Computed values

Crystal & System & Functional & Remark & Result \\
\hline
amorphous gallium zinc oxide with an atomic Ga:Zn ratio of 1:2 & Ga atom (bonded to 4 O at 1.82 to 1.85 Å), defect-free, quenched sample 4 & r2SCAN with semicore states & such values missed their lab check; a learned potential made the glass & quadrupole interaction constant C_Q of the ⁷¹Ga nucleus 8.2 MHz \\
amorphous indium gallium oxide with an atomic In:Ga ratio of 1:2 & Ga atom (bonded to 5 O; 3.81 Å from the defect) at an O vacancy holding one H (charge +1; as H on metal; the missing O was bonded to 1 In and 3 Ga; nearest metals Ga at 1.9 Å, Ga at 1.9 Å, Ga at 2.4 Å, In at 2.7 Å and Ga at 3.2 Å) & r2SCAN & such values missed their lab check; a learned potential made the glass & quadrupole interaction constant C_Q of the ⁷¹Ga nucleus -22.2 MHz; electric field gradient asymmetry parameter 0.45 \\
amorphous gallium zinc oxide with an atomic Ga:Zn ratio of 1:1 & Ga atom (bonded to 4 O at 1.81 to 1.97 Å), defect-free, quenched sample 8 & LAK on r2SCAN geometries & such values missed their lab check; a learned potential made the glass & quadrupole interaction constant C_Q of the ⁷¹Ga nucleus -20.4 MHz \\
amorphous In-Ga oxide (In:Ga = 2:1) & Ga atom (bonded to 6 O; to 5 O without the defect; 2.60 Å from the defect) at an O vacancy (charge +2; the missing O was bonded to 2 In and 2 Ga; nearest metals In at 1.8 Å, Ga at 2.1 Å, In at 2.2 Å, Ga at 2.6 Å and Ga at 3.4 Å) & r2SCAN & such values missed their lab check; a learned potential made the glass; includes a lasting rearrangement of the glass & quadrupole interaction constant C_Q of the ⁷¹Ga nucleus -18.2 MHz; electric field gradient asymmetry parameter 0.84 \\
amorphous In-Ga-Zn oxide (In:Ga:Zn = 1:4:1) & Ga atom (bonded to 4 O; 2.15 Å from the defect) at an O vacancy (charge +2; the missing O was bonded to 1 Ga and 2 Zn; nearest metals Ga at 2.2 Å, Zn at 2.4 Å, Zn at 2.6 Å, Ga at 3.2 Å and Ga at 3.5 Å) & r2SCAN & such values missed their lab check; a learned potential made the glass; includes a lasting rearrangement of the glass & quadrupole interaction constant C_Q of the ⁷¹Ga nucleus 42.3 MHz; electric field gradient asymmetry parameter 0.68 \\
amorphous Ga-Zn oxide (Ga:Zn = 5:1) & Ga atom (bonded to 5 O; 3.85 Å from the defect) at an O vacancy with one H 2.4 Å away (charge -1; as H on metal; the missing O was bonded to 3 Ga; the metals nearest to the vacant site are Ga at 1.5 Å, Ga at 1.7 Å, Ga at 2.1 Å, Ga at 3.1 Å and Zn at 3.4 Å) & r2SCAN & such values missed their lab check; a learned potential made the glass; metals trap two of the electrons; the sign means little, as η is near 1 & quadrupole interaction constant C_Q of the ⁷¹Ga nucleus -8.0 MHz; electric field gradient asymmetry parameter 0.98 \\
amorphous indium gallium oxide with an atomic In:Ga ratio of 1:1 & Ga atom (bonded to 4 O at 1.83 to 1.89 Å) (the lower in coupling of 2 such), defect-free, quenched sample 8 & r2SCAN with semicore states & such values missed their lab check; a learned potential made the glass; the sign means little, as η is near 1 & quadrupole interaction constant C_Q of the ⁷¹Ga nucleus -17.8 MHz \\
amorphous In-Ga oxide (In:Ga = 3:1) & Ga atom (bonded to 5 O at 1.86 to 2.03 Å), defect-free, quenched sample 7 & r2SCAN with semicore states & such values missed their lab check; a learned potential made the glass & quadrupole interaction constant C_Q of the ⁷¹Ga nucleus 26.1 MHz \\